Simulation summary

crystal; space group; case; theory; interatomic distance of the most elongated Li-O neighbor pair at 0% average linear strain [angstrom]; interatomic distance of the most elongated Li-O neighbor pair at 0.8% average linear strain [angstrom]; interatomic distance of the most elongated Li-O neighbor pair at 2% average linear strain [angstrom]; interatomic distance of the most elongated Li-O neighbor pair at 4% average linear strain [angstrom]
LiNbO3; R3c; LiNbO3-type structure, in hydrostatic tension; r2SCAN; 2.049; 2.089; 2.158; 2.320